Relaxed structures from a DFT study of interstitial O near the interface of HfO2/SiO2 on Si(110)

They can include metastable forms and reference structures, such as a clean host or a free molecule. Learned potentials proposed many of the starting structures, and made any amorphous part.

A periodic cell (H4Hf34O131Si122, charge -2), relaxed in r2SCAN:
291
Lattice="10.8885 0 0 0 11.549 0 -0.6497 0.8591 35.8661" pbc="T T T"
Si 2.408 5.846 0.161
Si 2.55 9.858 0.244
Si 6.761 3.951 0.341
Si 8.026 5.986 0.27
Si 1.184 7.903 0.311
Si 6.716 7.962 0.255
Si 7.91 10.025 0.333
Si 6.499 0.365 0.508
Si 8.103 2.038 0.51
Si 2.592 2.125 0.459
Si 1.113 3.932 0.519
Si 1.232 0.219 0.553
Si 3.931 5.95 2.073
Si 5.312 7.895 2.18
Si 3.89 9.788 2.217
Si 5.36 4.056 2.269
Si 9.339 5.965 2.264
Si 10.73 7.901 2.274
Si 9.333 9.838 2.262
Si 5.186 0.193 2.386
Si 10.77 0.157 2.446
Si 9.439 2.085 2.407
Si 3.935 2.167 2.366
Si 10.702 4.042 2.429
Si 2.599 5.97 4.11
Si 6.645 0.17 4.23
Si 6.665 4.057 4.227
Si 8.017 5.979 4.208
Si 1.194 7.875 4.2
Si 6.622 7.876 4.162
Si 2.575 9.778 4.196
Si 8.001 9.792 4.208
Si 1.252 0.171 4.303
Si 2.55 2.144 4.263
Si 7.993 2.104 4.253
Si 1.21 4.074 4.294
Si 5.287 0.182 6.138
Si 5.298 4.046 6.144
Si 3.92 5.96 6.096
Si 9.362 5.971 6.144
Si 5.29 7.872 6.105
Si 10.749 7.873 6.141
Si 3.942 9.794 6.127
Si 9.368 9.792 6.143
Si 10.734 0.177 6.168
Si 3.94 2.122 6.157
Si 9.377 2.114 6.174
Si 10.732 4.055 6.21
Si 6.62 7.862 8.042
Si 1.24 11.726 8.043
Si 2.584 2.123 8.081
Si 8.013 2.116 8.103
Si 1.206 4.034 8.139
Si 6.65 4.041 8.076
Si 2.587 5.943 8.071
Si 8.013 5.966 8.068
Si 1.231 7.88 8.054
Si 2.593 9.796 8.07
Si 7.985 9.786 8.065
Si 6.648 11.735 8.05
Si 5.264 11.734 9.946
Si 10.707 11.709 9.883
Si 3.922 2.134 10.024
Si 9.413 2.105 10.016
Si 5.355 4.026 10.048
Si 3.93 5.909 10.039
Si 9.371 5.975 9.982
Si -0.145 7.876 9.95
Si 5.282 7.851 9.988
Si 3.936 9.796 10.028
Si 9.364 9.79 9.978
Si -0.165 4.066 10.07
Si 2.387 2.157 11.845
Si 6.954 4.106 11.836
Si 6.783 7.762 11.793
Si 1.262 7.859 11.831
Si 1.137 11.716 11.772
Si 6.661 11.745 11.808
Si 8 9.786 11.916
Si 8.072 2.045 11.953
Si 2.536 5.91 11.987
Si 2.54 9.826 11.958
Si 1.019 4.029 12.129
Si 8.334 5.999 12.062
Si 5.416 4.088 13.524
Si 5.159 0.404 13.571
Si 3.869 2.328 13.588
Si 5.405 7.976 13.655
Si 4.112 9.891 13.748
Si -0.158 11.669 13.705
Si 4.078 5.981 13.793
Si 0.028 7.885 13.78
Si 9.459 9.668 13.795
Si 9.186 1.841 14.055
Si 10.505 3.808 14.203
Si 9.813 6.01 14.559
O 1.173 11.795 14.72
H 5.921 0.661 14.795
H 8.411 6.266 14.997
O 6.359 8.313 14.956
O 3.335 2.749 15.128
O 1.053 8.277 15.058
O 5.658 3.95 15.203
O 3.516 5.452 15.288
O 8.744 9.357 15.265
O 8.217 1.437 15.369
O 3.915 9.717 15.389
O 0.281 3.603 15.711
Si 4.13 4.015 15.84
O -0.065 5.985 15.889
Si 7.27 9.22 15.921
O 6.819 10.772 16.143
Si 1.226 11.587 16.312
Si 7.594 0.582 16.612
Si 0.946 8.725 16.595
O 0.384 10.251 16.646
Si 3.466 9.97 16.896
O 2.725 11.413 16.898
Si -0.105 4.674 16.972
O 0.51 1.216 17.068
O 2.436 8.76 17.249
O 7.185 8.478 17.347
O 4.075 3.918 17.439
O 9.216 5.173 17.407
O 6.527 1.438 17.521
O 8.766 11.662 17.64
O -0.029 8.021 17.655
O 1.089 5.286 18.004
O 10.502 3.347 18.084
O 4.55 9.986 18.112
Si 0.459 2.073 18.402
Si 8.606 5.694 18.733
O 7.005 5.875 18.742
O 1.958 2.341 19.04
Si 6.509 1.824 19.102
O 8.978 7.302 19.132
Hf 6.87 7.939 19.171
Si 10.472 7.998 19.195
Hf 3.609 3.744 19.335
O 7.287 3.189 19.374
Hf 9.165 11.18 19.475
Si 1.234 5.567 19.582
Si 4.224 9.502 19.64
O -0.128 1.111 19.655
O 4.772 7.925 19.653
O 4.994 2.066 19.754
O 2.831 5.615 19.873
O 10.356 9.442 19.948
O 7.717 9.639 19.883
O 7.265 0.633 19.962
O 0.569 7.007 20.003
O 2.724 9.808 20.116
O 8.966 5.018 20.175
O 0.59 4.415 20.532
O 4.994 4.77 20.543
Hf 6.977 4.572 20.76
O 5.206 10.137 20.759
Hf 1.603 1.507 21.049
O 6.661 6.738 21.057
O 2.99 2.989 21.163
Hf 4.454 6.641 21.379
O 9.036 11.309 21.529
Hf 6.912 10.774 21.563
O 3.168 12.048 21.767
Hf 4.589 2.109 21.939
Hf 10.089 4.687 21.94
O 3.073 7.981 22.024
O 0.716 11.22 21.972
O 6.385 3.059 22.085
O 9.514 7.45 22.102
Hf 2.474 10.02 22.111
Hf 9.971 9.431 22.201
O 8.049 5.031 22.596
O 7.773 9.232 22.604
O 5.66 12.018 22.62
O 9.438 2.882 22.692
O 1.004 2.177 22.83
O 3.375 5.598 22.808
Hf 7.701 7.143 22.825
O 0.925 8.801 22.928
O 0.491 5.586 23.042
O 5.573 7.411 23.129
Hf 10.133 0.882 23.203
Hf 1.769 7.009 23.448
O 3.751 2.891 23.729
Hf 7.585 2.929 23.748
O 3.766 10.046 23.747
O 8.237 0.981 23.908
O 9.784 10.492 23.877
O 5.961 4.699 24.466
Hf 3.995 4.824 24.514
Hf 4.841 8.515 24.607
O 6.264 10.145 24.641
Hf 4.964 11.699 24.553
Hf 1.895 2.298 24.721
O 6.053 1.889 24.804
O 8.312 6.777 24.78
O 3.292 7.157 24.861
O 0.182 1.137 25.002
O 3.118 0.777 25.255
O 2.059 4.281 25.266
O 0.655 6.841 25.389
Hf 8.27 10.575 25.373
O 7.951 3.542 25.659
Hf 7.135 5.473 26.011
O 5.848 7.105 26.01
O 9.724 9.271 26.017
Hf 9.772 7.387 26.135
O 8.855 12.049 26.488
O 3.876 5.423 26.642
O 4.479 9.253 26.606
O 5.248 11.822 26.633
Hf 6.444 2.365 26.735
Hf 1.736 5.688 26.78
O 1.586 2.059 26.878
Hf -0.122 12.074 27.034
O 7.363 9.848 27.053
O 4.391 2.578 27.182
O 8.56 6.165 27.346
Hf 3.246 0.805 27.394
O 6.221 4.295 27.412
O 1.727 10.848 27.372
Hf 4.438 7.354 27.45
O 0.124 4.689 27.561
O 2.421 7.553 27.615
Hf 5.72 10.217 27.897
O -0.162 7.451 28.013
Hf 1.108 9.055 28.258
Hf 4.379 4.195 28.404
O 6.804 1.655 28.519
O -0.444 1.763 28.478
O 2.439 4.571 28.468
O -0.514 10.466 28.472
Hf 1.025 3.053 28.681
O 5.35 8.513 28.934
Hf 9.762 5.693 28.969
O 4.878 6.074 29.025
O 4.285 11.449 29.013
O 2.619 1.848 29.262
O 8.243 4.641 29.731
O 8.025 11.306 29.662
Si 9.49 10.643 29.824
Si 7.297 1.173 29.965
O 0.18 4.342 30.124
O 1.727 8.991 30.073
O 4.678 3.307 30.3
O 9.178 9.173 30.317
Hf 4.092 1.153 30.579
O 8.334 2.204 30.628
Hf 5.347 7.229 30.622
O 9.742 6.745 30.658
O 6.02 0.93 30.919
O -0.485 11.472 30.865
O 7.215 7.53 31.044
Si 8.165 3.755 31.071
Si 8.775 7.902 31.202
O 3.985 8.412 31.369
Si 2.389 8.493 31.48
O 0.418 2.309 31.63
Si 0.046 3.895 31.692
Si 5.182 4.053 31.702
O 4.816 5.601 31.703
O 6.78 3.91 31.882
O 1.798 7.036 31.876
Si -0.232 0.891 32.116
O 9.386 4.086 32.111
O 3.277 11.771 32.106
O 1.107 4.654 32.646
O 8.99 8.349 32.745
O 1.983 9.5 32.668
O 4.415 3.099 32.796
O 9.272 1.109 32.918
Si 2.271 11.022 33.129
O 0.848 11.776 33.101
Si 1.292 6.195 33.152
O -0.178 6.629 33.634
Si 9.585 7.683 34.07
Si 4.356 3.048 34.428
O 2.278 6.41 34.442
Si 8.963 1.15 34.496
O 2.752 10.945 34.687
O 8.138 2.489 34.904
O 2.812 3.051 34.908
O 5.116 4.399 34.932
O 8.43 6.879 34.866
H 5.165 8.793 34.928
O 8.19 11.323 34.89
O 5.045 1.68 34.975
O -0.623 8.834 34.982
O -0.504 1.266 35.216
H -0.474 4.615 35.239

A periodic cell (H4Hf34O131Si122), relaxed in r2SCAN:
291
Lattice="10.8885 0 0 0 11.549 0 -0.6497 0.8591 35.8661" pbc="T T T"
Si 2.387 5.839 0.159
Si 6.692 7.953 0.242
Si 2.531 9.851 0.241
Si 6.742 3.943 0.326
Si 8.005 5.981 0.25
Si 1.168 7.896 0.311
Si 7.887 10.014 0.32
Si 2.569 2.118 0.445
Si 1.212 0.21 0.546
Si 6.479 0.354 0.503
Si 8.081 2.029 0.499
Si 1.091 3.925 0.512
Si 3.91 5.944 2.07
Si 5.289 7.888 2.169
Si 3.87 9.781 2.214
Si 5.339 4.05 2.257
Si 9.318 5.958 2.252
Si 10.707 7.894 2.272
Si 9.311 9.83 2.252
Si 10.746 0.15 2.436
Si 5.163 0.186 2.381
Si 9.417 2.078 2.398
Si 3.914 2.161 2.354
Si 10.677 4.034 2.42
Si 2.572 5.964 4.101
Si 6.6 7.871 4.148
Si 6.623 0.163 4.222
Si 2.525 2.137 4.248
Si 7.968 2.097 4.241
Si 6.643 4.051 4.214
Si 7.993 5.974 4.195
Si 1.169 7.868 4.2
Si 2.547 9.771 4.188
Si 7.978 9.785 4.196
Si 1.227 0.164 4.29
Si 1.187 4.067 4.284
Si 5.257 0.173 6.124
Si 10.704 0.17 6.149
Si 3.917 2.114 6.138
Si 5.269 4.042 6.126
Si 3.895 5.956 6.083
Si 9.341 5.965 6.131
Si 5.262 7.867 6.085
Si 10.724 7.87 6.144
Si 3.913 9.787 6.117
Si 9.34 9.786 6.135
Si 9.348 2.107 6.162
Si 10.706 4.045 6.201
Si 7.971 5.963 8.04
Si 6.583 7.862 8.023
Si 1.211 11.72 8.019
Si 6.607 11.725 8.039
Si 2.562 2.107 8.059
Si 7.97 2.103 8.082
Si 1.196 4.025 8.12
Si 6.617 4.032 8.061
Si 2.566 5.94 8.06
Si 1.212 7.876 8.06
Si 2.568 9.797 8.064
Si 7.952 9.782 8.057
Si 9.392 5.967 9.912
Si 10.675 11.706 9.852
Si 3.881 2.115 10.012
Si 9.37 2.095 9.986
Si 5.29 4.008 10.014
Si 10.688 4.031 10.031
Si 3.886 5.904 10.041
Si -0.154 7.896 9.97
Si 5.232 7.859 9.957
Si 3.902 9.806 10.031
Si 9.341 9.792 9.964
Si 5.26 11.731 9.961
Si 1.105 11.708 11.732
Si 2.341 2.139 11.827
Si 6.807 3.993 11.846
Si 8.078 5.954 11.822
Si 6.72 7.846 11.761
Si 6.704 11.739 11.805
Si 2.431 5.882 11.943
Si 1.217 7.867 11.889
Si 8.057 9.794 11.948
Si 8.106 2.049 11.972
Si 2.521 9.836 11.977
Si 0.96 4.017 12.091
Si 5.223 0.455 13.553
Si 3.8 2.226 13.576
Si 5.298 4.011 13.562
Si 5.502 8.223 13.671
Si 4.114 10.022 13.738
Si -0.107 11.735 13.702
Si 3.789 5.711 13.837
Si 9.272 6.007 13.829
Si -0.082 7.796 13.814
Si 9.526 9.727 13.873
Si 9.231 1.915 14.107
Si 10.429 3.997 14.157
O 4.489 7.104 14.272
O 1.26 11.873 14.669
H 5.932 0.736 14.804
O 6.567 8.543 14.844
H 8.275 6.215 14.917
O 3.298 2.459 15.165
O 5.527 3.868 15.24
O 3.173 5.083 15.238
O 0.854 7.814 15.201
O 8.264 1.546 15.418
O 8.878 9.487 15.383
O 3.924 9.779 15.371
O 0.235 4.206 15.668
Si 3.99 3.787 15.86
Si 7.372 9.347 15.966
O 6.878 10.879 16.164
Si 1.293 11.568 16.248
O 0.479 10.179 16.406
Si 0.965 8.645 16.578
Si 7.646 0.675 16.661
Si 3.489 9.945 16.896
O 2.732 11.38 16.948
O 0.538 1.186 17.011
Si -0.133 4.501 17.205
O 2.472 8.697 17.169
O 7.203 8.531 17.334
O 9.404 5.395 17.356
O 6.549 1.496 17.549
O 3.969 3.772 17.451
O -0.004 8.045 17.697
O 8.823 11.744 17.671
O 1.056 5.264 18.002
O 10.413 3.175 18.063
O 4.561 9.95 18.114
Si 0.481 1.938 18.417
O 7.058 5.913 18.637
Si 8.649 5.783 18.71
O 1.932 2.323 19.046
Si 6.527 1.838 19.141
O 8.993 7.363 19.147
Hf 6.856 7.963 19.166
Si 10.497 8.025 19.243
O 7.337 3.192 19.384
Hf 3.645 3.724 19.384
Hf 9.13 11.158 19.512
Si 1.253 5.559 19.607
O -0.098 1.015 19.655
O 4.78 7.924 19.663
Si 4.234 9.502 19.661
O 5.021 2.083 19.787
O 2.84 5.595 19.838
O 7.716 9.645 19.88
O 7.263 0.631 19.986
O 0.589 6.997 20.006
O 10.388 9.464 19.979
O 9.006 5.03 20.101
O 2.736 9.821 20.124
O 0.586 4.381 20.488
O 5.033 4.811 20.507
Hf 7.007 4.585 20.747
O 5.227 10.134 20.77
O 6.718 6.756 21.014
Hf 1.618 1.476 21.088
O 3.003 2.975 21.168
Hf 4.503 6.664 21.424
O 9.044 11.316 21.546
Hf 6.916 10.779 21.613
O 3.189 12.045 21.8
Hf 10.106 4.683 21.931
Hf 4.602 2.122 22.005
O 3.095 7.983 22.018
O 0.734 11.215 22.001
O 6.393 3.09 22.078
O 9.562 7.465 22.1
Hf 2.503 10.014 22.142
Hf 10.009 9.453 22.239
O 8.084 5.05 22.546
O 7.807 9.232 22.603
O 5.67 12.024 22.64
O 9.453 2.894 22.689
O 1.021 2.179 22.842
O 3.411 5.594 22.801
Hf 7.747 7.152 22.816
O 0.531 5.564 23.003
O 0.959 8.802 22.955
O 5.614 7.421 23.109
Hf 10.144 0.899 23.24
Hf 1.792 6.998 23.458
O 3.76 2.907 23.744
Hf 7.59 2.931 23.757
O 3.796 10.036 23.764
O 8.242 0.998 23.903
O 9.8 10.508 23.902
O 5.982 4.705 24.454
Hf 4.016 4.85 24.541
Hf 4.887 8.509 24.63
O 6.299 10.14 24.634
Hf 4.981 11.691 24.59
O 6.054 1.896 24.798
Hf 1.913 2.309 24.756
O 8.338 6.762 24.762
O 3.337 7.144 24.839
O 0.19 1.162 25.022
O 3.138 0.779 25.267
O 2.078 4.293 25.279
O 0.688 6.826 25.366
Hf 8.287 10.552 25.415
O 7.966 3.541 25.655
Hf 7.154 5.469 26.017
O 5.867 7.102 26.008
O 9.739 9.243 26.018
Hf 9.803 7.36 26.128
O 8.872 12.044 26.497
O 4.518 9.258 26.611
O 5.286 11.824 26.648
Hf 6.451 2.364 26.744
O 3.889 5.433 26.655
Hf 1.745 5.692 26.812
O 1.603 2.059 26.894
O 7.38 9.825 27.072
Hf -0.104 12.077 27.056
O 4.401 2.581 27.181
O 8.582 6.158 27.337
Hf 3.261 0.806 27.419
O 6.229 4.298 27.404
O 1.741 10.852 27.385
Hf 4.461 7.356 27.469
O 0.14 4.672 27.569
O 2.45 7.565 27.61
Hf 5.745 10.215 27.932
O -0.114 7.415 27.99
Hf 1.119 9.053 28.264
Hf 4.395 4.192 28.418
O 6.804 1.687 28.535
O -0.428 1.76 28.497
O 2.456 4.57 28.482
O -0.511 10.455 28.469
Hf 1.038 3.052 28.706
Hf 9.77 5.679 28.98
O 4.896 6.07 29.035
O 5.363 8.513 28.952
O 4.303 11.449 29.024
O 2.636 1.843 29.27
O 8.017 11.31 29.629
O 8.25 4.633 29.735
Si 9.477 10.635 29.814
Si 7.302 1.178 29.972
O 0.188 4.343 30.135
O 1.726 8.98 30.078
O 4.689 3.302 30.303
O 9.139 9.165 30.293
Hf 4.104 1.149 30.601
O 8.344 2.2 30.637
O 9.75 6.752 30.647
Hf 5.347 7.217 30.647
O 6.031 0.922 30.93
O -0.503 11.456 30.864
Si 8.167 3.751 31.079
O 7.216 7.502 31.065
Si 8.772 7.898 31.199
O 3.981 8.404 31.378
Si 2.386 8.483 31.489
O 0.41 2.299 31.621
Si 0.046 3.887 31.702
Si 5.184 4.045 31.709
O 4.808 5.59 31.718
O 6.781 3.906 31.889
O 1.794 7.025 31.88
Si -0.243 0.881 32.11
O 9.387 4.086 32.119
O 3.276 11.76 32.114
O 1.105 4.642 32.66
O 9.004 8.357 32.734
O 1.974 9.491 32.674
O 4.41 3.077 32.789
O 9.262 1.099 32.913
Si 2.262 11.013 33.13
O 0.839 11.77 33.097
Si 1.286 6.188 33.156
O -0.183 6.624 33.642
Si 9.576 7.681 34.064
Si 4.336 3.034 34.421
O 2.271 6.404 34.45
Si 8.944 1.138 34.487
O 2.737 10.938 34.692
O 8.118 2.477 34.899
O 2.791 3.042 34.898
O 5.094 4.387 34.926
O 8.41 6.881 34.851
H 5.133 8.787 34.921
O 8.168 11.312 34.883
O 5.019 1.666 34.977
O 10.245 8.828 34.991
O -0.527 1.251 35.216
H -0.506 4.611 35.24

A periodic cell (H4Hf34O131Si122), relaxed in r2SCAN:
291
Lattice="10.8885 0 0 0 11.549 0 -0.6497 0.8591 35.8661" pbc="T T T"
Si 2.398 5.852 0.164
Si 2.543 9.866 0.245
Si 6.755 3.961 0.331
Si 8.016 5.999 0.257
Si 1.179 7.91 0.312
Si 6.704 7.973 0.255
Si 7.899 10.034 0.334
Si 1.226 0.227 0.549
Si 6.494 0.374 0.521
Si 8.097 2.048 0.506
Si 2.582 2.134 0.456
Si 1.103 3.94 0.525
Si 3.922 5.964 2.078
Si 5.301 7.909 2.182
Si 3.883 9.803 2.222
Si 5.352 4.07 2.262
Si 9.332 5.979 2.256
Si 10.72 7.916 2.276
Si 9.324 9.851 2.264
Si 5.18 0.207 2.404
Si 10.759 0.17 2.44
Si 9.43 2.099 2.409
Si 3.929 2.181 2.364
Si 10.69 4.055 2.433
Si 2.583 5.99 4.112
Si 6.657 4.074 4.218
Si 8.007 5.998 4.196
Si 1.182 7.896 4.206
Si 6.613 7.894 4.163
Si 2.564 9.798 4.199
Si 7.992 9.807 4.211
Si 1.24 0.188 4.295
Si 6.64 0.185 4.25
Si 7.983 2.12 4.255
Si 2.539 2.159 4.257
Si 1.201 4.09 4.297
Si 3.939 2.133 6.142
Si 5.277 4.071 6.124
Si 3.905 5.986 6.094
Si 9.356 5.993 6.129
Si 5.276 7.895 6.103
Si 3.93 9.818 6.132
Si 5.283 0.198 6.164
Si 10.72 0.194 6.157
Si 9.362 2.132 6.179
Si 10.72 4.07 6.215
Si 10.739 7.899 6.153
Si 9.352 9.814 6.15
Si 1.226 0.191 8.028
Si 7.981 5.997 8.031
Si 6.619 0.21 8.104
Si 2.586 2.121 8.06
Si 7.977 2.147 8.099
Si 1.231 4.037 8.122
Si 6.623 4.068 8.053
Si 2.58 5.97 8.078
Si 1.232 7.913 8.065
Si 6.59 7.899 8.05
Si 2.598 9.824 8.086
Si 7.962 9.813 8.074
Si 9.47 5.978 9.844
Si 10.644 11.756 9.83
Si 3.89 2.145 10.02
Si 9.369 2.146 10.007
Si 5.304 4.035 10.006
Si -0.135 4.06 10.043
Si 3.922 5.946 10.048
Si -0.135 7.935 9.973
Si 5.266 7.889 10.012
Si 9.331 9.824 9.989
Si 5.258 11.754 10.039
Si 3.892 9.835 10.085
Si 8.199 5.889 11.743
Si 1.03 11.819 11.72
Si 2.341 2.214 11.823
Si 6.844 3.997 11.812
Si 6.848 7.741 11.753
Si 1.241 7.913 11.89
Si 6.637 11.744 11.95
Si 8.092 2.029 11.997
Si 2.554 5.989 12.008
Si 8.024 9.788 11.97
Si 2.406 9.963 11.966
Si 1.024 4.121 12.12
O 4.871 9.147 13.04
Si 5.352 4.163 13.529
Si 3.784 2.454 13.571
Si 5.144 0.627 13.724
Si 5.58 7.822 13.673
Si -0.152 11.73 13.708
Si 9.298 5.983 13.794
Si -0.075 7.782 13.791
Si 3.916 10.237 13.783
Si 4.05 6.044 13.852
Si 9.499 9.689 13.851
Si 9.22 1.914 14.128
Si 10.462 3.996 14.164
O 1.236 11.86 14.658
H 8.251 6.208 14.833
H 5.776 0.964 15.006
O 6.369 8.31 15.003
O 3.225 2.849 15.112
O 5.605 3.968 15.201
O 0.84 7.779 15.194
O 3.493 5.516 15.344
O 8.774 9.334 15.303
O 3.868 9.643 15.325
O 8.241 1.506 15.422
O 0.283 4.226 15.667
Si 4.083 4.054 15.856
Si 7.292 9.24 15.944
O 6.837 10.801 16.051
Si 1.262 11.527 16.228
O 0.444 10.14 16.379
Si 7.604 0.583 16.618
Si 0.932 8.607 16.569
Si 3.463 9.887 16.865
O 2.729 11.336 16.87
O 0.519 1.131 17.019
Si -0.109 4.501 17.2
O 2.433 8.665 17.178
O 4.044 3.91 17.444
O 9.424 5.389 17.351
O 7.208 8.538 17.38
O 6.52 1.398 17.533
O 8.771 11.623 17.631
O -0.035 8.015 17.691
O 10.43 3.163 18.034
O 1.08 5.252 18.009
O 4.54 9.912 18.074
Si 0.487 1.922 18.402
O 7.064 5.894 18.629
Si 8.654 5.759 18.704
O 1.945 2.306 19.012
Si 6.515 1.799 19.112
O 8.996 7.332 19.169
Hf 6.866 7.94 19.195
Si 10.495 8.004 19.245
O 7.308 3.167 19.333
Hf 3.657 3.713 19.359
Hf 9.127 11.134 19.494
O -0.107 1.011 19.641
Si 1.264 5.546 19.615
Si 4.239 9.487 19.637
O 4.783 7.908 19.66
O 5.008 2.053 19.758
O 2.85 5.584 19.856
O 7.737 9.619 19.904
O 7.272 0.616 19.975
O 0.599 6.985 20.005
O 10.397 9.449 19.97
O 9.006 4.984 20.085
O 2.745 9.807 20.112
O 0.59 4.363 20.483
O 5.033 4.777 20.5
Hf 7.008 4.549 20.726
O 5.249 10.136 20.719
O 6.711 6.717 21.012
Hf 1.618 1.467 21.075
O 3.002 2.96 21.148
Hf 4.49 6.637 21.41
O 9.044 11.295 21.536
Hf 6.923 10.766 21.611
O 3.185 12.03 21.784
Hf 10.104 4.66 21.924
Hf 4.597 2.104 21.987
O 3.089 7.964 22.007
O 0.732 11.202 21.988
O 6.4 3.057 22.056
O 9.549 7.446 22.086
Hf 2.495 9.996 22.128
Hf 9.999 9.434 22.23
O 8.083 5.024 22.531
O 7.801 9.213 22.61
O 5.661 12.005 22.627
O 9.453 2.873 22.681
O 1.022 2.165 22.829
O 3.406 5.575 22.796
Hf 7.739 7.126 22.814
O 0.952 8.783 22.94
O 0.524 5.55 22.995
O 5.608 7.407 23.096
Hf 10.145 0.879 23.229
Hf 1.787 6.982 23.451
O 3.762 2.889 23.729
Hf 7.587 2.912 23.747
O 3.79 10.02 23.747
O 8.237 0.974 23.885
O 9.804 10.492 23.893
O 5.984 4.687 24.441
Hf 4.017 4.833 24.534
Hf 4.883 8.494 24.618
O 6.29 10.127 24.626
Hf 4.974 11.678 24.578
Hf 1.911 2.295 24.745
O 6.054 1.877 24.788
O 8.341 6.733 24.752
O 3.335 7.128 24.831
O 0.189 1.15 25.011
O 3.132 0.765 25.257
O 2.08 4.278 25.269
O 0.689 6.812 25.359
Hf 8.282 10.54 25.402
O 7.964 3.522 25.644
Hf 7.155 5.449 26.011
O 5.868 7.086 25.995
O 9.722 9.222 26.003
Hf 9.802 7.342 26.121
O 8.873 12.031 26.482
O 3.892 5.418 26.646
O 4.514 9.242 26.6
O 5.277 11.812 26.638
Hf 6.448 2.345 26.736
Hf 1.749 5.679 26.804
O 1.6 2.048 26.885
Hf -0.106 12.068 27.048
O 7.375 9.824 27.064
O 4.4 2.569 27.173
O 8.58 6.142 27.331
Hf 3.258 0.795 27.411
O 6.231 4.279 27.398
O 1.74 10.839 27.376
Hf 4.463 7.341 27.459
O 0.142 4.666 27.564
O 2.451 7.55 27.606
Hf 5.738 10.204 27.922
O -0.118 7.411 27.985
Hf 1.121 9.042 28.262
Hf 4.397 4.178 28.415
O 6.804 1.667 28.526
O -0.431 1.753 28.487
O 2.458 4.557 28.474
O -0.508 10.449 28.463
Hf 1.037 3.043 28.7
O 5.364 8.5 28.94
Hf 9.772 5.672 28.977
O 4.902 6.057 29.026
O 4.3 11.437 29.015
O 2.636 1.833 29.26
O 8.02 11.299 29.629
O 8.252 4.624 29.729
Si 9.482 10.629 29.811
Si 7.303 1.166 29.965
O 0.192 4.338 30.13
O 1.728 8.973 30.076
O 4.686 3.291 30.305
O 9.155 9.156 30.287
Hf 4.104 1.139 30.592
O 8.343 2.191 30.629
O 9.751 6.743 30.645
Hf 5.353 7.209 30.638
O 6.03 0.912 30.922
O -0.502 11.456 30.861
Si 8.17 3.742 31.073
O 7.22 7.504 31.06
Si 8.778 7.894 31.197
O 3.987 8.396 31.367
Si 2.392 8.478 31.487
O 0.416 2.295 31.617
Si 0.051 3.884 31.699
Si 5.186 4.038 31.709
O 4.814 5.584 31.709
O 6.785 3.898 31.882
O 1.798 7.022 31.882
Si -0.24 0.879 32.109
O 9.39 4.078 32.112
O 3.278 11.76 32.11
O 1.105 4.642 32.659
O 9.013 8.358 32.73
O 1.988 9.488 32.672
O 4.418 3.081 32.8
O 9.268 1.105 32.916
Si 2.267 11.012 33.129
O 0.841 11.763 33.092
Si 1.289 6.187 33.159
O -0.18 6.625 33.643
Si 9.586 7.689 34.064
Si 4.347 3.049 34.432
Si 8.959 1.153 34.493
O 2.274 6.407 34.452
O 2.743 10.946 34.69
O 8.133 2.492 34.907
O 2.801 3.063 34.907
O 5.109 4.402 34.929
O 8.417 6.899 34.854
H 5.143 8.809 34.935
O 8.184 11.329 34.898
O 5.026 1.683 34.998
O -0.627 8.838 34.986
O -0.507 1.271 35.212
H -0.494 4.625 35.254
